Calculated properties

## the second transition state in the aqueous cleavage of the Si-O bond of Si(CH3)(OH)2-OSiH3 (a cluster model of a low-k organosilicate) by HF with HCl, 3 further explicit waters, etchant at 1 mol/L, its parts already together, associative path; at this point: H transfer
B3LYP-D4/C-PCM results
length of the Si–O bond to the leaving group: 1.880 Å
magnitude of the imaginary wavenumber: 433 cm-1

## the gas-phase dissociation ZrCp → Zr + Cp
B2GP-PLYP-D3(BJ)//ωB97X-D3(BJ) results
remark: not checked against measurements; a ground state's spin is unsure; an atom's spin-orbit lowering may be too small
bond strength (BDE, 0 K): 4.09 eV

## dissociative ionization of gaseous PH$_2$(NH$_2$) into PH(NH$_2$) + H⁺ + 2 e⁻ by electron impact
PBE0-D3(BJ)//ωB97X-D3(BJ) results
remark: not checked against measurements; a structure keeps a stray imaginary mode
thermodynamic threshold energy at 0 K: 16.67 eV

## gas-phase ligand exchange Pt(acac)2 + AlCl3 → Pt(acac)Cl + Al(acac)Cl2, acac: acetylacetonate
transition-state theory with Eckart tunneling on ωB97M-V//ωB97X-D3(BJ) results
remark: not checked against measurements; the pair may be trapped as a complex
log₁₀ of the rate coefficient in cm³ molecule⁻¹ s⁻¹ at 100 °C in the high-pressure limit: -17.0
log₁₀ of the rate coefficient in cm³ molecule⁻¹ s⁻¹ at 200 °C in the high-pressure limit: -16.6
log₁₀ of the rate coefficient in cm³ molecule⁻¹ s⁻¹ at 300 °C in the high-pressure limit: -16.4
log₁₀ of the rate coefficient in cm³ molecule⁻¹ s⁻¹ at 400 °C in the high-pressure limit: -16.1

## Ca$_2$TiO$_4$ (Ruddlesden-Popper), (001)-oriented film, -2% in-plane biaxial strain, Pbca phase
r2SCAN+rVV10 results
remark: not checked against measurements
Ti-site ECoN: 5.9
maximum Ti displacement from the ideal position: 0.00 Å
maximum O displacement from the ideal position: 0.42 Å

## W2N (fcc metal with ordered N in half of its octahedral holes)(001) / bcc Mo(110) junction, sequence from the lowest layer up, 3:8 near-coincidence of surface cells, strains within 2%, 8° rotation between one crystal's close-packed rows and the next's
DFT-PBEsol results
remark: the same calculation in r2SCAN missed its lab check; an idealized interface; a lower structure may exist
work of adhesion of Mo on W$_2$N: 4.47 J/m²

## AlCl3 adsorbed on hydroxylated α-Al2O3(0001), with 15.3 bridging OH per nm², coverage 0.73 per nm², intact
ωB97M-V//r2SCAN+rVV10 results
remark: not checked against measurements; counts from the monomer, though the vapour can be largely dimers
adsorption energy E$_{ads}$ (negative = exothermic): -2.58 eV

## glassy InGaZnO$_4$, O atom (bonded to 3 In and 1 Ga at 1.99 to 2.19 Å), quenched sample no. 6, free of defects
HSE06 on r2SCAN geometries results
remark: such values missed their lab check; a learned potential made the glass
¹⁷O quadrupolar coupling constant C_Q: -2.54 MHz

## aqueous cleavage of the As-O bond of As(OH)2-OAs(OH)2 (a cluster model of the native oxide of a III-V compound of As) by H2O2 (keeping its O-O bond), 1 M etchant, 3 more waters treated explicitly, associative channel, distinct from the lowest-lying path found
PBE0-D3(BJ)/SMD//B3LYP-D4 results
remark: this method missed its lab check
ΔG‡ at 25 °C (maximum rise in G from the reactants or any prior minimum): 96.6 kJ mol⁻¹

## bilayer of α-In2Se3-type Ga2Se3 (fourfold side down) on α-In2Se3-type Ga2Se3 (fourfold side up) sliding from AcBbA BcCaB to AcBbA CaAbC stacking, stacking sequence read from the bottom up, capital letters denote anions
rev-vdW-DF2 results
remark: not checked against measurements; sensitive to the choice of valence shells; a change to the β form may be easier than sliding
energy barrier for interlayer sliding: 15.51 meV per unit cell
sliding energy barrier per unit area: 1.235 meV/Å²

## (110) face of bare tungsten, ordered monolayer of the amine C8H19N (R-NH2 → RNH2*, R = octyl), molecular coverage 4.72 nm⁻², 1 per periodic cell
rev-vdW-DF2 results
remark: this kind of calculation missed its lab check; such changes were mostly too negative
WF shift vs. uncoated substrate: -2.90 eV

## gas-phase dissociative electron attachment e⁻ + InCl2(NEtMe) → InCl2 + NEtMe⁻
r2SCAN-D4//ωB97X-D3(BJ) results
remark: not checked against measurements
thermodynamic threshold energy at 0 K: 1.59 eV